DFT results

| Formula | Theory | ΔE_seg (bulk reference) [eV] | Change in n-type Schottky barrier height [eV] |
|---|---|---|---|
| S impurity occupying Si site 1 in the amorphous Ti₀.₅₀Si₀.₅₀ contact film on Si (sample 13, neighbouring atoms: 3 Ti and 3 Si) | HSE06 + spin-orbit coupling | -2.90 | -0.144 |